First-principles data

When InTlCd$_2$La$_4$ (#166) is calculated with r2SCAN meta-GGA, the on-site magnetic moment m_Cd is 0.07 μB, the on-site magnetic moment m_Tl is -0.05 μB and the on-site magnetic moment m_In is -0.06 μB.

When Cs3TiF6 (Immm) is calculated with r²SCAN+U, the on-site magnetic moment m_Ti is 0.72 μB.

We ran r²SCAN+U on PuInSrCl$_6$ (#163) and found that its on-site magnetic moment m_Pu is 4.72 μB.

When Pt$_4$FeNb (#12) is calculated with r2SCAN meta-GGA, the on-site magnetic moment m_Nb is -0.21 μB and the on-site magnetic moment m_Fe is 3.25 μB.